Within r2SCAN+rVV10, a (150) slab of Ge2Ta2O7 (Cmc2_1) is found to have a specific surface energy of 0.84 J m-2. Within r2SCAN, a (100) slab of Zr12ZnAl3 (Im-3m) is found to have a specific surface energy of 1.76 J m-2. A (101) slab of Ni3Al2Si3 (Pmmn) (spin-unpolarized) was studied in r2SCAN, where its specific surface energy equals 1.64 J m-2. The (102) surface of Rh2InAl (P4/mmm) was studied in r2SCAN+rVV10, where its specific surface energy equals 1.86 J m-2. Within r2SCAN, a (100) slab of orthorhombic strontium zirconium trioxide (Pnma) is found to have a specific surface energy of 1.31 J m-2. Within r2SCAN, a (130) slab of ordered AlAs0.5P0.5 (Pmc2_1) is found to have a specific surface energy of 0.85 J m-2. A (1-10) slab of ordered Ba4.5Ca1.5La2Fe4O15 (P1) was studied in r2SCAN+U (remark: may be polar), where its specific surface energy equals 1.05 J m-2. Within r2SCAN+rVV10, a (110) slab of trimolybdenum phosphide (I-42m) is found to have a specific surface energy of 2.14 J m-2. Within r2SCAN, a (110) slab of Ga2SiSe (Pna2_1) is found to have a specific surface energy of 0.60 J m-2. Within r2SCAN, the (103) surface of Ta2Os (I4/mmm) is found to have a specific surface energy of 2.62 J m-2. A (001) slab of Cs2Ge2SiO7 (C2) (alternative termination) was studied in r2SCAN+rVV10, where its specific surface energy equals 0.35 J m-2. A (021) slab of LiInHfZrS6 (C2/c) was studied in r2SCAN+rVV10 (remark: may be polar), where its specific surface energy equals 0.68 J m-2. Within r2SCAN+rVV10, a (100) slab of Sr3BSbN2 (Pm-3m) (remark: may be polar) is found to have a specific surface energy of 1.07 J m-2. Within r2SCAN+rVV10, a (010) slab of Rb2ZnO2 (Ibam) is found to have a specific surface energy of 0.42 J m-2. Within r2SCAN, a (111) slab of ditantalum pentoxide (Fm-3m) (remark: may be polar) is found to have a specific surface energy of 1.29 J m-2. A (101) slab of YCuS2 (Pnma) was studied in r2SCAN+rVV10, where its specific surface energy equals 0.71 J m-2. Within r2SCAN, the (111) surface of Al5Ge (Cmmm) is found to have a specific surface energy of 0.86 J m-2. A (111) slab of B2 NiGa (Pm-3m) (spin-unpolarized) was studied in r2SCAN, where its specific surface energy equals 1.42 J m-2. Within r2SCAN+rVV10, a (11-4) slab of (COS)(CO2)7 (P2_1) is found to have a specific surface energy of 0.12 J m-2. Within r2SCAN, a (611) slab of Na3PbNb4O12 (Im-3) is found to have a specific surface energy of 1.12 J m-2. A (110) slab of NbV5C3 (C2/m) was studied in r2SCAN, where its specific surface energy equals 2.97 J m-2. A (01-18) slab of Ge2TeBr2 (R-3m) was studied in r2SCAN+rVV10, where its specific surface energy equals 0.19 J m-2. Within r2SCAN, a (100) slab of TiTc2Al (Fm-3m) is found to have a specific surface energy of 2.26 J m-2. A (001) slab of MgBeGeO4 (Pnma) was studied in r2SCAN, where its specific surface energy equals 1.61 J m-2.